{"compound": "CoTi10As5", "space_group": "I422", "method": "DFT-r2SCAN", "second-order elastic constant C11 [GPa]": 299, "second-order elastic constant C12 [GPa]": 108, "second-order elastic constant C13 [GPa]": 74.8, "second-order elastic constant C33 [GPa]": 235, "second-order elastic constant C44 [GPa]": 56.4, "second-order elastic constant C66 [GPa]": 116}
{"compound": "Ni13Mg2Ca3", "space_group": "R-3m", "method": "DFT-r2SCAN", "second-order elastic constant C11 [GPa]": 203, "second-order elastic constant C12 [GPa]": 83.6, "second-order elastic constant C13 [GPa]": 75.3, "second-order elastic constant C33 [GPa]": 212, "second-order elastic constant C44 [GPa]": 59.0, "second-order elastic constant C14 [GPa]": -11.6}
{"compound": "IrMgY2O6", "space_group": "P21/c", "method": "DFT-r2SCAN", "second-order elastic constant C44 [GPa]": 92.7, "second-order elastic constant C55 [GPa]": 54.1, "second-order elastic constant C66 [GPa]": 95.2, "second-order elastic constant C15 [GPa]": -5.7, "second-order elastic constant C25 [GPa]": -4.3, "second-order elastic constant C35 [GPa]": 19.6}
{"compound": "Sn3FeAg2Se8", "space_group": "R-3m", "method": "DFT-r2SCAN", "second-order elastic constant C11 [GPa]": 99.8, "second-order elastic constant C12 [GPa]": 50.2, "second-order elastic constant C13 [GPa]": 37.2, "second-order elastic constant C33 [GPa]": 87.2, "second-order elastic constant C44 [GPa]": 16.1, "second-order elastic constant C14 [GPa]": 8.4}
{"compound": "PdRb2C2", "space_group": "P-3m1", "method": "DFT-r2SCAN", "second-order elastic constant C11 [GPa]": 36.8, "second-order elastic constant C12 [GPa]": 18.1, "second-order elastic constant C13 [GPa]": 10.2, "second-order elastic constant C33 [GPa]": 234, "second-order elastic constant C44 [GPa]": 4.9, "second-order elastic constant C14 [GPa]": -2.5}
{"compound": "SnNi2Zr2", "space_group": "P4/mbm", "method": "DFT-r2SCAN", "second-order elastic constant C11 [GPa]": 233, "second-order elastic constant C12 [GPa]": 100, "second-order elastic constant C13 [GPa]": 110, "second-order elastic constant C33 [GPa]": 206, "second-order elastic constant C44 [GPa]": 73.9, "second-order elastic constant C66 [GPa]": 74.0}
{"compound": "SnZn3Au4La2", "space_group": "P-4m2", "method": "DFT-r2SCAN", "second-order elastic constant C11 [GPa]": 132, "second-order elastic constant C12 [GPa]": 55.6, "second-order elastic constant C13 [GPa]": 91.6, "second-order elastic constant C33 [GPa]": 117, "second-order elastic constant C44 [GPa]": 27.0, "second-order elastic constant C66 [GPa]": 17.3}
{"compound": "VAgOF4", "space_group": "P21/c", "method": "DFT-r2SCAN", "second-order elastic constant C44 [GPa]": 12.5, "second-order elastic constant C55 [GPa]": 8.2, "second-order elastic constant C66 [GPa]": 15.4, "second-order elastic constant C15 [GPa]": 5.4, "second-order elastic constant C25 [GPa]": 3.8, "second-order elastic constant C35 [GPa]": 3.2}
{"compound": "Mn2TaSe6", "space_group": "C2/m", "method": "r2SCAN+rVV10", "second-order elastic constant C11 [GPa]": 44.2, "second-order elastic constant C12 [GPa]": 12.1, "second-order elastic constant C13 [GPa]": 29.6, "second-order elastic constant C22 [GPa]": 112, "second-order elastic constant C23 [GPa]": 24.2, "second-order elastic constant C33 [GPa]": 77.8}
{"compound": "InCuPdZr", "space_group": "F-43m", "method": "DFT-r2SCAN", "second-order elastic constant C11 [GPa]": 168, "second-order elastic constant C12 [GPa]": 128, "second-order elastic constant C44 [GPa]": 73.4}
{"compound": "RhAg6F12", "space_group": "R-3", "method": "DFT-r2SCAN", "second-order elastic constant C11 [GPa]": 84.7, "second-order elastic constant C12 [GPa]": 57.4, "second-order elastic constant C13 [GPa]": 54.4, "second-order elastic constant C33 [GPa]": 80.9, "second-order elastic constant C44 [GPa]": 11.0, "second-order elastic constant C14 [GPa]": 0.5}
{"compound": "Cr3W(PO4)6", "space_group": "P1", "method": "r2SCAN+U", "second-order elastic constant C45 [GPa]": -2.6, "second-order elastic constant C46 [GPa]": 0.1, "second-order elastic constant C56 [GPa]": -2.3}
{"compound": "Ag2In2Ga", "space_group": "C2/m", "method": "DFT-r2SCAN", "remark": "elastically unstable", "second-order elastic constant C44 [GPa]": 10.3, "second-order elastic constant C55 [GPa]": 16.2, "second-order elastic constant C66 [GPa]": 4.7, "second-order elastic constant C15 [GPa]": -0.4, "second-order elastic constant C25 [GPa]": -2.6, "second-order elastic constant C35 [GPa]": -20.3}
{"compound": "Ga2BaAs2", "space_group": "P21/c", "method": "r2SCAN+rVV10", "second-order elastic constant C46 [GPa]": 8.0}
{"compound": "alpha-AuSe", "space_group": "C2/m", "method": "r2SCAN+rVV10", "second-order elastic constant C11 [GPa]": 49.7, "second-order elastic constant C12 [GPa]": 49.0, "second-order elastic constant C13 [GPa]": 9.4, "second-order elastic constant C22 [GPa]": 124, "second-order elastic constant C23 [GPa]": 8.9, "second-order elastic constant C33 [GPa]": 68.2}
{"compound": "PuSe2O6", "space_group": "P21/c", "method": "DFT-r2SCAN", "second-order elastic constant C11 [GPa]": 140, "second-order elastic constant C12 [GPa]": 35.3, "second-order elastic constant C13 [GPa]": 23.8, "second-order elastic constant C22 [GPa]": 96.6, "second-order elastic constant C23 [GPa]": 32.7, "second-order elastic constant C33 [GPa]": 46.6}
{"compound": "PtRhVTa", "space_group": "Pmmm", "method": "DFT-r2SCAN", "second-order elastic constant C11 [GPa]": 308, "second-order elastic constant C12 [GPa]": 167, "second-order elastic constant C13 [GPa]": 202, "second-order elastic constant C22 [GPa]": 445, "second-order elastic constant C23 [GPa]": 163, "second-order elastic constant C33 [GPa]": 325}
{"compound": "Sn2CuNi", "space_group": "P-3m1", "method": "DFT-r2SCAN", "second-order elastic constant C11 [GPa]": 155, "second-order elastic constant C12 [GPa]": 93.2, "second-order elastic constant C13 [GPa]": 73.8, "second-order elastic constant C33 [GPa]": 173, "second-order elastic constant C44 [GPa]": 69.0, "second-order elastic constant C14 [GPa]": 7.6}
{"compound": "Sr2SnSbAs", "space_group": "P21/m", "method": "r2SCAN+rVV10", "second-order elastic constant C11 [GPa]": 46.5, "second-order elastic constant C12 [GPa]": 17.9, "second-order elastic constant C13 [GPa]": 24.0, "second-order elastic constant C22 [GPa]": 70.1, "second-order elastic constant C23 [GPa]": 29.9, "second-order elastic constant C33 [GPa]": 58.8}
{"compound": "W3V5O20", "space_group": "P1", "method": "r2SCAN+U", "second-order elastic constant C24 [GPa]": 0.5, "second-order elastic constant C25 [GPa]": 9.5, "second-order elastic constant C26 [GPa]": -0.6, "second-order elastic constant C34 [GPa]": -0.3, "second-order elastic constant C35 [GPa]": -3.5, "second-order elastic constant C36 [GPa]": -0.7}
{"compound": "SiI3", "space_group": "R-3", "method": "r2SCAN+rVV10", "second-order elastic constant C11 [GPa]": 19.6, "second-order elastic constant C12 [GPa]": 4.8, "second-order elastic constant C13 [GPa]": 3.0, "second-order elastic constant C33 [GPa]": 18.6, "second-order elastic constant C44 [GPa]": 3.9, "second-order elastic constant C14 [GPa]": 0.3}
{"compound": "CoCuTe4", "space_group": "C2/m", "method": "DFT-r2SCAN", "second-order elastic constant C46 [GPa]": -4.2}
{"compound": "MgMnGa4Se8", "space_group": "C2", "method": "r2SCAN+rVV10", "second-order elastic constant C46 [GPa]": 0.0}
{"compound": "Fe2KRbS4", "space_group": "C2", "method": "r2SCAN+rVV10", "second-order elastic constant C44 [GPa]": 4.2, "second-order elastic constant C55 [GPa]": 19.1, "second-order elastic constant C66 [GPa]": 11.8, "second-order elastic constant C15 [GPa]": -6.5, "second-order elastic constant C25 [GPa]": -1.1, "second-order elastic constant C35 [GPa]": -7.2}